a calculation of effective masses (r2SCAN on HSE06's structure, without spin-orbit coupling) predicts that Ba3P6O6N8 in P-3 has a distance from the electrons' edge to the other spin's of 0.00 eV, an electrons' distance to the next band at their edge of 0.70 eV, a holes' least distance to the next band, among the states near their edge of 0.80 eV, a hole mass in the lightest direction of 0.91 mₑ, a distance from the holes' edge to the other spin's of 0.00 eV and a holes' distance to the next band at their edge of 1.01 eV.
r²SCAN predicts that BaZn2Sn2 in P4/nmm has a ratio of the second-greatest to the greatest of the three principal plasma energies of 1, a share of sunlight that a flat surface absorbs of 42 %, a transmittance of daylight through a film 10 nm thick of 18 %, a plasmonic quality −ε1/ε2 at 800 nm of 0.00, a reflectance at 800 nm of 49 % and a contrast of the reflectance between polarisations at 800 nm of 10 points.
r2SCAN+rVV10 gives BiS2 in C2/m a lattice thermal conductivity in its best direction at 300 K by the Boltzmann equation in r2SCAN of 2.50 W/(m K).
r2SCAN, with independent particles gives Ba8In2Ga in C2/m a film's extinction coefficient k at 193 nm of 1.13 and a film's refractive index n at 193 nm of 0.61.